Compound & System & Method & Remark & Result \\
\hline
Mo(110), with half a layer of O in threefold hollows (2×1) & C atom (bonded to 2 H, O and C) of intact adsorbed BuOH, coverage 0.89 per nm² & PBEsol ΔSCF on r2SCAN+rVV10 geometries & its lab check passed, but had no case like this & EB(C 1s) (EF = 0, calibrated to one experimental line) 286.48 eV \\
germanium (100) surface (2×1) whose dimers each carry one hydrogen atom and one OH group, with all the groups on the same side of the row & C atom (in C6H18HfN3; bonded to 3 H and N; one of 6 alike) of the adsorbed product of the step O-H* + Hf(NMe2)4 → O-Hf(NMe2)3* + HNMe2, θ = 0.78 nm⁻² & r2SCAN ΔSCF on r2SCAN+rVV10 geometries & its lab check passed, but had no case like this; the product may have lower forms & C 1s core-electron binding energy (CEBE) from the adsorbate-free substrate's vacuum level on a scale anchored to one measured line 290.27 eV \\
bare (111)-oriented rhodium surface & C atom (bonded to O and 2 C, and to Rh of the surface) of intact adsorbed acetone, θ = 1.01 nm⁻² & RPBE ΔSCF on r2SCAN+rVV10 geometries & - & EB(C 1s) (EF = 0, calibrated to one experimental line) 284.84 eV \\
amorphous SiO2 with 4.1 OH per nm² & C atom (in a molecule with no bond to the surface; bonded to 3 H and C; C-C 1.52 Å; one of 2 alike) of intact adsorbed Zr(NEtMe)4, coverage 0.69 per nm² & r2SCAN ΔSCF on r2SCAN+rVV10 geometries & its lab check passed, but had no case like this; one small patch, and a learned potential made the glass; the surface is metastable, as it has a lower form; at best metastable, as a reacted form is lower & C 1s core-electron binding energy (CEBE) from the adsorbate-free substrate's vacuum level on a scale anchored to one measured line 290.10 eV \\
bare, unpassivated (0001) surface of the α polymorph of Al₂O₃ & C atom (in C9H24HfN3; bonded to 3 H and N; one of 3 alike) of the adsorbed product of the step Hf(NEtMe)4 → Hf(NEtMe)3* + NEtMe*, θ = 0.73 nm⁻² & PBEsol ΔSCF on r2SCAN+rVV10 geometries & its lab check passed, but had no case like this; the product may have lower forms & C 1s core-electron binding energy (CEBE) from the adsorbate-free substrate's vacuum level on a scale anchored to one measured line 290.38 eV \\
hydroxylated monoclinic HfO2(-111), with 2.3 terminal OH and 2.3 bridging OH per nm² & C atom (in C2F3O2; bonded to 2 O and C) of the adsorbed product of the step OH* + CF3COOH → O2CCF3* + H2O, coverage 0.76 per nm² & r2SCAN ΔSCF on r2SCAN+rVV10 geometries & its lab check passed, but had no case like this; the product may have lower forms; less sure, as electrons probably drifted into a level that the hole pulls down & C 1s core-electron binding energy (CEBE) from the adsorbate-free substrate's vacuum level on a scale anchored to one measured line 294.23 eV \\
dimerized Si(100) (2×1) with a monolayer of H, one on each dimer atom & C atom (in C3H9Si; bonded to 3 H and Si; one of 3 alike) of the adsorbed product of the step Si-H* + SiMe3(NMe2) → Si-SiMe3* + HNMe2, θ = 0.85 nm⁻² & r2SCAN ΔSCF on r2SCAN+rVV10 geometries & its lab check passed, but had no case like this; the product may have lower forms & C 1s core-electron binding energy (CEBE) from the adsorbate-free substrate's vacuum level on a scale anchored to one measured line 288.67 eV \\
bare Cu(111) & C atom (bonded to H, O and 2 C) of intact adsorbed iPrOH, coverage 1.14 per nm² & RPBE ΔSCF on r2SCAN+rVV10 geometries & - & EB(C 1s) (EF = 0, calibrated to one experimental line) 286.41 eV \\
bare (0001)-oriented ruthenium surface & C atom (in C9H15Pt; bonded to 3 C and Pt) of the adsorbed product of the step Pt(MeCp)Me3 → C9H15Pt* + H* (Pt(MeCp)Me3 dissociates at a C-H bond of the ring's methyl), θ = 0.99 nm⁻² & RPBE ΔSCF on r2SCAN+rVV10 geometries & its lab check passed, but had no case like this; the product may have lower forms & EB(C 1s) (EF = 0, calibrated to one experimental line) 285.38 eV \\
gaseous pentaethoxotantalum (Ta(OEt)5) & C atom (bonded to 2 H, O and C; one of 5 alike), in the isolated-molecule limit & RPBE ΔSCF on r2SCAN+rVV10 geometries & its lab check passed, but lacked some of these elements & C 1s binding energy (referenced to the vacuum level, calibrated to one measured line) 291.55 eV; XPS chemical shift of C 1s vs. C bonded to 4 H in CH₄(g) 0.71 eV \\
H-terminated Si₀.₅Ge₀.₅(100)-(2×1) (one H per dimer atom) & C atom (in C12H15Ru; bonded to H and 2 C; one of 3 alike) of reacted (benzene)(1,3-cyclohexadiene)ruthenium (turned into C12H15Ru (with H from the slab, on Si)), θ = 0.82 nm⁻² & HSE06 ΔSCF on r2SCAN+rVV10 geometries & its lab check passed, but had no case like this; one random arrangement of the alloy; other products may be lower; less sure, as electrons probably drifted into a level that the hole pulls down & C 1s core-electron binding energy (CEBE) from the adsorbate-free substrate's vacuum level on a scale anchored to one measured line 289.60 eV \\
gaseous N,N'-dimethyl-2,4-pentanediimine (enamine) (Hnacnac) & C atom (bonded to 3 H and C; C-C 1.50 Å), in the isolated-molecule limit & r2SCAN ΔSCF on r2SCAN+rVV10 geometries & - & C 1s binding energy (referenced to the vacuum level, calibrated to one measured line) 290.70 eV; XPS chemical shift of C 1s vs. C bonded to 4 H in CH₄(g) -0.14 eV; initial-state term of ΔEB(C 1s) relative to C attached to 4 H in CH₄ gas 0.62 eV; final-state contribution to the C 1s core-level shift relative to C bonded to 4 H in gas-phase CH₄ -0.76 eV \\
β-Si3N4(0001) with 6.0 NH2 and 6.0 NH per nm² & C atom (in C7H13N2Zr; bonded to H, 2 C and Zr; one of 5 alike) of the adsorbed product of the step N-Zr(C5H5)(NMe2)2* + NH3 → N-Zr(C5H5)(NH2)(NMe2)* + HNMe2 (earlier: ZrCp(NMe2)3 binds at N-H and loses NMe2 as HNMe2), coverage 0.67 per nm² & HSE06 ΔSCF on r2SCAN+rVV10 geometries & its lab check passed, but had no case like this; the product may have lower forms & C 1s core-electron binding energy (CEBE) from the adsorbate-free substrate's vacuum level on a scale anchored to one measured line 289.01 eV \\
gaseous bis(1-dimethylamino-2-methyl-2-propoxo)nickel (Ni(dmamp)2) & C atom (bonded to 3 H and C; one of 4 alike), in the isolated-molecule limit & r2SCAN ΔSCF on r2SCAN+rVV10 geometries & its lab check passed, but lacked some of these elements & C 1s binding energy (referenced to the vacuum level, calibrated to one measured line) 289.75 eV; XPS chemical shift of C 1s vs. C bonded to 4 H in CH₄(g) -1.09 eV; initial-state term of ΔEB(C 1s) relative to C attached to 4 H in CH₄ gas -0.14 eV; final-state contribution to the C 1s core-level shift relative to C bonded to 4 H in gas-phase CH₄ -0.95 eV \\
bare TiN(100) surface & C atom (bonded to H and 2 C; one of 4 alike) of intact adsorbed benzotriazole, θ = 0.86 nm⁻² & RPBE ΔSCF on r2SCAN+rVV10 geometries & its lab check passed, but had no case like this & EB(C 1s) (EF = 0, calibrated to one experimental line) 284.49 eV \\
bare (110)-oriented tungsten surface & C atom (bonded to 3 H and C, and to W of the surface; one of 2 alike) of intact adsorbed acetylacetone (enol), θ = 0.88 nm⁻² & PBEsol ΔSCF on r2SCAN+rVV10 geometries & its lab check passed, but had no case like this & EB(C 1s) (EF = 0, calibrated to one experimental line) 284.97 eV \\
bare RuAl(110) & C atom (bonded to 2 Ru and 2 Al of the surface) of reacted CF (split into C (on Al and Ru) and F (on Al and Ru)), coverage 1.00 per nm² & r2SCAN ΔSCF on r2SCAN+rVV10 geometries & its lab check passed, but had no case like this; other products may be lower & EB(C 1s) (EF = 0, calibrated to one experimental line) 283.26 eV \\
bare (0001)-oriented cobalt surface & C atom (in C6H5S; bonded to H and 2 C, and to Co of the surface; C-C 1.43 to 1.44 Å, C-surface Co 2.32 Å; one of 2 alike) of reacted PhSH (split into C6H5S (on Co) and H (on Co)), θ = 1.19 nm⁻² & r2SCAN ΔSCF on r2SCAN+rVV10 geometries & its lab check passed, but had no case like this; other products may be lower & EB(C 1s) (EF = 0, calibrated to one experimental line) 284.67 eV \\
O-covered Ir(111) (0.25 ML, fcc sites, 2×2) & C atom (bonded to 2 H, and to 3 Ir of the surface) of intact adsorbed CH2, θ = 0.98 nm⁻² & r2SCAN ΔSCF on r2SCAN+rVV10 geometries & partly dissociated, with a bond stretched by over 18%; at best metastable, as a reacted form is lower & EB(C 1s) (EF = 0, calibrated to one experimental line) 284.22 eV \\
bare non-crystalline InGaZnO₄ & C atom (bonded to 2 C and N) of intact adsorbed aniline, θ = 0.86 nm⁻² & PBEsol ΔSCF on r2SCAN+rVV10 geometries & its lab check passed, but had no case like this; one small patch, and a learned potential made the glass & C 1s core-electron binding energy (CEBE) from the adsorbate-free substrate's vacuum level on a scale anchored to one measured line 292.04 eV \\